DFT results

crystal  space group  system  functional  mean atomic volume [A^3/atom]
Nb2MoN3  P-6m2  -3% uniaxial strain along [1-100]  DFT-PBEsol  10.1
AlZr2NbO8  I-4  -3% uniaxial strain along [001]  DFT-r2SCAN  10.5